Calculated properties

Calculations on Au3Mg4 (I4/mmm) with PET-OMat-S (machine-learned potential) yield a lowest optical phonon at the zone centre (negative if imaginary) of 49.43 cm⁻¹. Calculations on MnFe3Al4 (P4/mmm) with DFT (PBEsol) yield a lattice constant a of 2.848 Å, a lattice constant c of 11.62 Å, a density of 5.823 g/cm³ and a mean distance to the nearest neighbour of 2.463 Å. With TASK, we obtain for ScAl3N4 (P-43m) a median energy of the optical transitions of 8.846 eV. Calculations on Mg2Cd3ZnO6 (P2/m) with PBE0@PBE yield a calculated band gap of 2.21 eV.